crystal, case, theory, remark, bond dissociation energy at 298 K (as an enthalpy) [kJ mol⁻¹]
the gas-phase reaction Fe(C6H6)(dmbd) → Fe(C6H6) + dmbd, "dmbd: 2,3-dimethylbutadiene", CCSD(T)//PBE0-D3(BJ), not checked against measurements; a large T1 diagnostic; the program warned about an electronic state, 297.6